Simulation summary

We ran r²SCAN on Mg4PdAg [No. 216] and found that its Re εr at 633 nm wavelength is -21 and its imaginary dielectric function ε2(633 nm) is 17.
When V3GaC [Cmcm] is calculated with r²SCAN, the Re εr at 633 nm wavelength is 1.7 and the imaginary dielectric function ε2(633 nm) is 22.
We ran r²SCAN on La2Pd3ZnGa4 [No. 115] and found that its Re εr at 633 nm wavelength is -9.4 and its imaginary dielectric function ε2(633 nm) is 16.
We ran r²SCAN on CaAuZn2Ga [No. 44] and found that its Re εr at 633 nm wavelength is -18 and its imaginary dielectric function ε2(633 nm) is 17.
We ran r²SCAN on Ag7Zn [No. 225] and found that its Re εr at 633 nm wavelength is -18 and its imaginary dielectric function ε2(633 nm) is 2.9.
When LaAuZn2In [I-4m2] is calculated with r²SCAN, the Re εr at 633 nm wavelength is -4.0 and the imaginary dielectric function ε2(633 nm) is 17.
When ScGa2Ge [No. 123] is calculated with r²SCAN, the Re εr at 633 nm wavelength is -12 and the imaginary dielectric function ε2(633 nm) is 27.
When La2Pd3Ga [No. 69] is calculated with r²SCAN, the Re εr at 633 nm wavelength is -2.2 and the imaginary dielectric function ε2(633 nm) is 11.